First-principles data

SG4 predicts that ZnIrNb in P-62m has a near-Fermi-level density of states (DOS, window half-width ≈ 0.2 eV) of 0.827 states/eV per atom.
PBEsol gives AlB2-type ScB2 in P6/mmm a near-Fermi-level density of states (DOS, window half-width ≈ 0.2 eV) of 0.307 states/eV per atom and a Fermi-surface average of v_F of 6.094 10⁵ m/s.